Simulation summary

DFT (PBEsol) predicts that Ca2Si2AsP2Br3 [Cm] (remark: doubtful: the cell and its end members may not have kept one structure) has a ΔE$_{mix}$ vs. Cm Ca$_2$Si$_2$As$_3$Br$_3$ and Cm Ca$_2$Si$_2$P$_3$Br$_3$ of 6.352 meV per atom.